DFT results

| formula | symmetry | case | functional | remark | P Bader charge [e] | V_Bader(P) [Å3] |
|---|---|---|---|---|---|---|
| Pd (palladium) | #225 | Pᵢ defect, most stable position, P coordination: 6 Pd | DFT (r2SCAN) | run without spin, though r2SCAN would give the crystal moments | 0.70 | 9.1 |
| AlCTi₂ | #194 | V_Ti–P complex, 5 Ti and 7 Al around P, with one Al hop giving V_Al + Al_Ti | DFT (r2SCAN) | - | -1.59 | 26.2 |